Calculated properties

[HSE06 hybrid DFT] tetragonal Mo6TaW (P4/mmm): D(E) averaged from about 0.4 eV below to about 0.4 eV above E_F = 0.383 states/eV per atom
[r2SCAN meta-GGA] orthorhombic LaNiO4Sr (Cmcm): D(E) averaged from about 0.4 eV below to about 0.4 eV above E_F = 0.161 states/eV per atom
[AM05] cubic Pd3S4 (Fd-3m): D(E) averaged from about 0.4 eV below to about 0.4 eV above E_F = 0.462 states/eV per atom
[DFT (PBEsol)] orthorhombic Ca2CoN2Ni (Pmmm), point defect Ir_Co, 1 out of 4 (remark: doubtful): D(E) averaged from about 0.4 eV below to about 0.4 eV above E_F = 0.505 states/eV per atom, spin polarization P close to the Fermi level = -4.66 %, total spin moment m_s of the cell = 0.201 Bohr magnetons, highest spin moment of any atom = 0.821 Bohr magnetons